DFT results

Formula & System & Functional & Remark & Result \\
\hline
bare bixbyite In2O3(111) & etch step *InCl2 + HCl(g) → *InCl2-Cl + H (on 1 O) (HCl splitting its H-Cl bond; once the site has reacted with 2 HCl), 1.78 nm² cell & RPBE//r²SCAN+rVV10 & not checked against measurements; the reference surface relaxed to a lower form & reactant adsorption energy (negative if bound) -0.17 eV \\
SiO2(101) surface (α-cristobalite) bearing 4.9 OH/nm² as single silanols & reaction O-SiHMe2* + O3 → O-SiMe2(OOOH)* (oxidant's insertion; following O-H* + SiH2Me2 → O-SiHMe2* + H2; the grafted Si is bonded to one O of the surface), surface supercell of 1.63 nm² & rev-vdW-DF2//r²SCAN+rVV10 & not checked against measurements & adsorption energy before reaction (negative if bound) -0.30 eV; reaction energy ΔE, separated reactants → product -3.48 eV; reaction energy relative to the separated reactants, product at the best site found -3.69 eV \\
bare anatase TiO2(101) surface & etch step NF3(g) → F (on 1 Ti) + F (on 2 Ti) + NF (on 1 O), which frees NOF, with the surface's Ti-O and Ti-O parted (NF3 breaking its N-F bond), cell area 1.16 nm² & HSE06-D3(BJ)//r²SCAN+rVV10 & not checked against measurements & adsorption energy before reaction (negative if bound) -0.35 eV; ΔE_rxn (separated reactants → product) -3.64 eV \\
fluorinated α-Al2O3(0001), with 10.2 F per nm² & ligand transfer F* + HBr → Br* + HF, which hands Br to a top Al atom (originally bonded to 2 O and 2 F), 1.37 nm² cell & rev-vdW-DF2//r²SCAN+rVV10 & not checked against measurements; the starting site has a lower form & adsorption energy before reaction (negative if bound) -0.29 eV; overall reaction energy, separated reactants to separated products 0.20 eV \\